## BaSrMn2O6 in Fm-3m
GGA-PBEsol results
remark: not the ground state
Poisson's ratio (Hill average): 0.237
longitudinal speed of sound in a polycrystal: 7.271 km/s
transverse speed of sound in a polycrystal: 4.267 km/s
elastic Debye temperature: 628.0 K

## InAl5P2As4 in Pmm2
GGA-PBE results
remark: doubtful: it includes the strain energy of another functional's geometry
formation energy: -0.46 eV per atom